Simulation summary

Cr₂AlC(0001) deposited on Bi₄Ge₃O₁₂(100); r²SCAN+rVV10 with HSE06 band edges (remark: this method failed a lab check: a barrier's change between two metals on one substrate); E_c − E_F at the interface: 1.71 eV; E_F − E_v at the interface: 2.87 eV
KF(100)/RbLuSe₂(10-14); r²SCAN+rVV10 with HSE06 band edges; valence band offset (film relative to the substrate): -4.63 eV; conduction band offset (film relative to the substrate): 1.11 eV
rhombohedral Ga₂O₃(0001) deposited on hexagonal MoS₂(0001); r²SCAN+rVV10; work of separation: 0.484 J/m2; shortest film–substrate distance: 2.72 Å; interface dipole potential step ΔV: 0.660 eV
Sr0.5Pb0.5TiO3/Sr0.5Pb0.5Sn0.5Ti0.5O3 on Sr0.5Pb0.5Sn0.5Ti0.5O3(001); a dielectric-dependent hybrid+SOC; valence band offset (first layer relative to the second layer): 0.265 eV; calculated E_g(first layer): 2.62 eV; calculated E_g(second layer): 3.82 eV